First-principles data

Compound, Space group, System, Theory, Remark, Result
C52H32N6, P-1, -, non-SCC DFTB+LJ (tight binding), -, computed minimum direct energy gap 1.573 eV
AgZn5, Cmmm, +1.2% biaxial strain in the (001) plane, DFT-PBEsol, -, computed electronic band gap 0.00 eV
TaNbAs2, Pc, on the lattice of TaNbP2, LMBJ, -, computed electronic band gap 0.00 eV
ZnMgC, No. 215, -, DFT-PBEsol, -, E_f 0.43 eV/atom
MnGa2, P4/mmm, -, PBEsol+DMFT, -, computed electronic band gap 0.00 eV
C40H24S2, No. 2, at a pressure of 3 GPa, SCC-DFTB+LJ (tight binding), doubtful, hole effective mass mh* harmonically averaged over directions 3.079 m₀
AgTi, No. 221, -, EV93, -, electronic DOS in a window of about ±0.2 eV centered on the Fermi energy 0.860 states/eV per atom; mean magnitude of the group velocity on the Fermi surface 3.088 10⁵ m/s; spin polarisation near the Fermi level 8.17 %; highest spin magnetic moment among all atomic sites 0.778 μ_B
Nb2ZrS4Te2, P-3m1, -, r2SCAN+rVV10, -, E_f -1.18 eV/atom
HfCs2Cl4Br2, No. 12, -, DFT-r2SCAN, -, volume 32.8 Å³/atom
PdSnTe3Se, No. 156, biaxially strained by -0.75% in the (0001) plane, DFT-PBEsol, -, electronic DOS in a window of about ±0.2 eV centered on the Fermi energy 0.469 states/eV per atom; energy relative to the unstrained structure 0.765 meV per atom; direction-averaged in-plane stress σip (positive for tension) -0.654 GPa
RhCs2I5, No. 123, -, AM05, doubtful: it includes the strain energy of another functional's geometry, E_f -0.92 eV/atom
Nb2Ta2CN3, No. 8, [100] axis strained uniaxially by -1%, DFT-PBEsol, -, volume 10.5 Å³/atom
Fe4C2AsSe, P-6m2, -, PBEsol+SOC, -, electronic DOS in a window of about ±0.2 eV centered on the Fermi energy 1.005 states/eV per atom; highest spin magnetic moment among all atomic sites 1.477 μ_B; maximum absolute local orbital moment 0.043 μ_B
Pb4Si7C, No. 6, -, SG4, doubtful: it includes the strain energy of another functional's geometry, E_f 0.38 eV/atom
AlFe2Ti, No. 123, -, DFT-PBEsol, -, volume 12.0 Å³/atom
AlHgCsCl6, No. 149, -, DFT-HSE06, -, B0 17 GPa
Sn2GeSeTe2, No. 156, -, DFT-PBEsol, doubtful: the gap is so narrow that the bands may be inverted, me* 0.15 m₀
Sn3CGe2, No. 115, [001] axis strained uniaxially by +1.5%, TASK, -, electronic DOS in a window of about ±0.4 eV centered on the Fermi energy 0.094 states/eV per atom
HgWO4, Cmcm, -, DFT-PBEsol, -, me* 0.44 m₀
CoAuAgIn, F-43m, -, DFT-r2SCAN, not the ground state, electronic DOS in a window of about ±0.2 eV centered on the Fermi energy 0.362 states/eV per atom; mean magnitude of the group velocity on the Fermi surface 9.676 10⁵ m/s; spin polarisation near the Fermi level -27.98 %; highest spin magnetic moment among all atomic sites 1.924 μ_B
Hg3Zn2Te5, R3m, -, DFT (LDA), doubtful: it includes the strain energy of another functional's geometry, E_f -0.11 eV/atom
BaCu2O2, I41/amd, -, DFT-HSE06, -, computed minimum direct energy gap 2.686 eV
AlMg, No. 12, -, DFT-PBEsol, -, volume 19.1 Å³/atom
C4H10N2S4, No. 14, +4.5% [010]/[001] shear strain, r2SCAN+D3(BJ), -, me* 1.32 m₀